Mo(110) on V-ended V2AlC(0001) (211 MAX structure) was studied in r2SCAN+rVV10 (remark: this method failed its lab check), where its ideal work of separation (W_sep) equals 6.12 J/m², its adhesion work (no more than twice the surface energy of the metal) equals 6.12 J/m² and its contact angle θ equals 35 °.
WSTe on PtSTe was studied in r2SCAN+rVV10 with HSE06 band edges (remark: this method failed a lab check: barrier for holes), where its hole barrier from PtSTe into WSTe equals -0.264 eV.
Within r2SCAN with HSE06 band edges, Nb in contact with GaP(001) (remark: this method failed a lab check: a barrier's change between two contacts on one III–V crystal; this method failed a lab check: a barrier's change between two nitrides or other such compounds on Si or Ge) is found to have a Schottky barrier Φ_n of 1.08 eV and a Schottky barrier Φ_p of 1.16 eV.
Within r2SCAN+rVV10, a film of CaAgP(10-10) on RuGa2(001) is found to have a separation work of 2.20 J/m² and a closest atomic contact across the interface of 2.50 Å.